We ran r2SCAN+rVV10 on fcc Co(110) grown on TiS3(001) (remark: this method failed a lab check: work of separation) and found that its interface separation energy is 2.91 J m⁻².
When hexagonal BN(0001)/BaS3(100) is calculated with r2SCAN+rVV10 with HSE06 band edges, the valence band offset ΔE_v (positive if lower in BaS3) is -0.84 eV and the conduction band offset ΔE_c (positive if lower in BaS3) is 2.22 eV.
When Ca3Ti2O7(100) grown on SrTiN2(001) is calculated with r2SCAN+rVV10, the interface separation energy is 1.88 J m⁻², the d_min (film–substrate) is 2.36 Å and the interface dipole (ID) is 0.38 eV.
We ran r²SCAN on a film of largely disordered Al3Ru on Al2O3, with 2 interfacial O atoms per nm² (remark: a learned potential made the glass) and found that its Φ_m of the separated electrode is 4.340 eV and its unrelaxed interfacial separation energy per unit area is 3.263 J m⁻².
When a film of Nb(110) on Ti-terminated Ti5Si3(0001) is calculated with r2SCAN+rVV10, the work of interfacial separation per unit area is 3.60 J m⁻², the W_ad (capped at 2γ_metal) is 3.60 J m⁻², the wetting angle is 63 degrees and the interfacial separation is 1.28 Å.
When ZrN on GaN(0001) is calculated with r²SCAN, the interfacial energy is 0.66 J m⁻².
We ran r2SCAN with HSE06 band edges on HfW2 on AlN(0001) (remark: this method failed its lab check) and found that its Schottky barrier to the conduction band is 3.08 eV and its Schottky barrier to the valence band is 2.53 eV.
When a film of crystalline Hf3WN4 on Al2O3 is calculated with r²SCAN (remark: a learned potential made the glass; this method failed its lab check), the EWF is 4.808 eV.